DFT results

Crystal  Symmetry  Case  Functional  Remark  Surface energy σ [J/m2]
Pd7CuAs2  I4/mmm  (100) surface, 5.9 Å film  optB88-vdW  doubtful: it includes the strain energy of another functional's geometry  1.31